Computed values

compound & space group & case & functional & remark & result \\
\hline
clean β-Si₃N₄(0001) surface & - & Si atom (in C4H9Si; bonded to 4 C) of reacted SiMe4 (split into C4H9Si (on Si) and 3 × H (on N)), adsorbate coverage of 0.67 per nm² & r2SCAN ΔSCF on r2SCAN+rVV10 geometries & its lab check passed, but had no case like this; the surface is metastable, as it has a lower form; other products may be lower & Si 2p3/2 BE (vs. E_vac of the adsorbate-free surface, one-point calibration to experiment) 106.18 eV; Si 2p3/2 binding energy shift relative to the substrate peak -0.63 eV; ΔBE_initial(Si 2p3/2) vs. substrate peak -0.69 eV; core-hole screening contribution to the Si 2p3/2 BE shift relative to the substrate signal 0.06 eV \\
a-InGaZnO₄ (low density, 5.24 g/cc) & - & O atom (neighbours Ga at 1.80 Å (which has 4 O), In at 2.06 Å (5 O), Zn at 2.19 Å (5 O)), quenched, defect-free, sample ID 5, 1 eV broadening applied, energy calibrant: measured ZnO peak & r2SCAN with half a core hole & not checked against measurements; a learned potential made the glass & oxygen K-edge photoabsorption cross section at peak 1 of 3 0.92 Mb; O K-edge absorption cross section at the 2nd of 3 peaks 0.98 Mb; oxygen K-edge X-ray absorption cross section at peak 3 of 3 0.56 Mb \\
α-cristobalite SiO2(101) with 4.9 single silanols per nm² & - & surface O atom (bonded to H and Si, and to Ta of the adsorbate; donating an H bond to O; level with the adsorbate-free surface's top heavy atom) beside intact adsorbed Ta(OMe)5, coverage 0.61 per nm² & r2SCAN ΔSCF on r2SCAN+rVV10 geometries & its lab check passed, but had no case like this & O 1s BE (vs. E_vac of the adsorbate-free surface, one-point calibration to experiment) 538.97 eV; O 1s binding energy shift relative to the substrate peak 1.00 eV; ΔBE_initial(O 1s) vs. substrate peak 0.89 eV; core-hole screening contribution to the O 1s BE shift relative to the substrate signal 0.11 eV \\
ligand substitution [Fe(H₃SiO₄)(H₂O)₅]⁺ + H₃SiO₄⁻ → [Fe(H₃SiO₄)₂(H₂O)₄] + H₂O in aqueous solution & - & ligand, in any protonation state: silicate & r2SCAN-D4/SMD//B3LYP-D4 with 12 explicit outer waters & the same calculation in ωB97M-V/SMD missed its lab check; the method's mean absolute error on like measurements is 2.9 log units & log₁₀ K_bind (25 °C) 3.9 \\
NbSi2 & P6222 & Mn migration by the vacancy mechanism, on Nb's site, paired with a vacancy of Nb & optB86b-vdW on r2SCAN geometries & - & μ(Mn) in the lowest-energy state 0 Bohr magnetons \\
HCOOH* → COOH* + H* on Rh(211) precovered with 9.4 CO/nm² & - & surface cell area 1.07 nm² & rev-vdW-DF2 & this method missed its lab check on clean surfaces' barriers; the layer rearranges into a higher form than its reference, and a lower one may exist; the barrier may be too high, as the path starts above the reactants' lowest state & reverse activation energy relative to the separately adsorbed products 0.84 eV \\
rutile (TiO₂) & - & Ti-site W (W_Ti), charge 0, spin 1, about Cs symmetry, nucleus: O with 1 W at 1.94 Å and 2 Ti at 1.96 to 2.06 Å, 2.06 Å from the atom with the most spin & PBEsol on HSE06 geometries & - & isotropic ¹⁷O hyperfine constant A_iso 2.13 MHz; axial component of the ¹⁷O hyperfine tensor, (A∥ − A_iso)/2 -1.10 MHz; CQ(¹⁷O) 1.01 MHz; net spin within the atom's Voronoi cell 0.012 electrons \\
cubic ZnS (F-43m) with Br/(Br+S) = 3.12% (8.0×10²⁰ cm⁻³) & - & periodic neutral impurities, r2SCAN lattice of the undoped host, spin-orbit coupling neglected & TASK on r2SCAN geometries & the same calculation in HSE06 missed its lab check; the Fermi level is uncertain; the sampled k-points may miss some valleys & Fermi level with the valence band maximum set to zero 4.616 eV; blue shift of the absorption edge 0.920 eV \\
single V atom on freestanding 1H-MoTe₂ monolayer with one Te vacancy in the top Te layer & - & - & rev-vdW-DF2 on r2SCAN+rVV10 geometries & not checked against measurements; the top is a crossing of two electronic states; from below, a trap on the path costs more to leave; assumes that the spin changes freely; leaving the opening costs more & energy barrier for penetration through the sheet from above, measured from the landing site 2.99 eV; Ea for penetration of the sheet from below, from the landing site 0.44 eV \\
amorphous InGaZnO_x (In/Ga/Zn molar ratio 1/3/2) & - & O atom (bonded to 1 In and 3 Zn; to 1 In and 2 Zn without the defect; 3.41 Å from the defect) at an O vacancy (charge 0; the missing O was bonded to 1 In, 2 Ga and 1 Zn; nearest metals In at 1.6 Å, Ga at 2.0 Å, Zn at 2.1 Å, Ga at 2.2 Å and Zn at 3.6 Å) & LAK on r2SCAN geometries & such values missed their lab check; a learned potential made the glass & ¹⁷O quadrupole coupling constant (C_Q) -2.39 MHz \\
HfSiO₄ & I4₁/amd, #141 & Hf-site Ni (Ni_Hf), M_tot = 2 μ_B at q = 0, M_tot = 3 μ_B at q = -1 & r2SCAN meta-GGA & one charge would lose its carrier to a band & offset ΔQ of the potential energy curve minima for charge states 0 and -1 6.70 amu^½ Å; largest atomic displacement between the 0 and -1 charge states 0.95 Å \\
amorphous InGaZnO_x (In/Ga/Zn molar ratio 1/4/1) & - & O atom (bonded to 2 In and 1 Ga; to 1 In and 2 Ga without the defect; 1.65 Å from the defect) at an O vacancy holding one H (charge +1; as H on metal; the missing O was bonded to 1 In and 2 Ga; nearest metals Ga at 2.0 Å, In at 2.1 Å, Ga at 2.2 Å, Ga at 3.1 Å and In at 3.6 Å) & HSE06 on r2SCAN geometries & such values missed their lab check; a learned potential made the glass & ¹⁷O quadrupole coupling constant (C_Q) 5.60 MHz \\
CH₃N(C)CH₂CH(CH₃)O* + O* → CH₃N(C)CH₂C(CH₃)O* + OH* step on the (111) surface of Ni & - & - & r2SCAN+rVV10//rev-vdW-DF2 & the same calculation in rev-vdW-DF2 missed its lab check & activation energy relative to the separately adsorbed reactants 1.60 eV \\
hydrolysis of the Si–H bond of the silicon cluster model Si(SiH₃)₃-H in water & - & 1 extra explicit H2O, pure water, direct path, no adduct & DLPNO-CCSD(T)/CBS//B3LYP-D4 plus ωB97M-V/SMD solvation & this method missed its lab check & ΔG of the reactant complex vs. separated reactants (25 °C) 22.3 kJ mol⁻¹; Gibbs free energy of activation for Si–O bond formation, Si–H bond cleavage and 2 H transfers at 25 °C relative to the separated reactants 188.8 kJ mol⁻¹; ΔGPC relative to isolated reactants (T = 25 °C) -15.6 kJ mol⁻¹ \\
AlGaSb₂ & P-4m2, #115 & W interstitial (Wᵢ), chemically ordered alloy & DD-RSH-CAM & - & r_min(W–Ga), charge state q = +2 2.68 Å; r_min(W–Ga), charge state q = +1 2.67 Å; r_min(W–Ga), charge state q = 0 2.62 Å \\
bare amorphous Al2O3 & - & C atom (bonded to 3 H and Si; one of 3 alike) of intact adsorbed SiMe3Cl, coverage 0.90 per nm² & HSE06 ΔSCF on r2SCAN+rVV10 geometries & not checked against measurements; one small patch, and a learned potential made the glass; at best metastable, as a reacted form is lower & C 1s XPS chemical shift vs. C bonded to 3 H and one Si in gas-phase TMCS 0.22 eV \\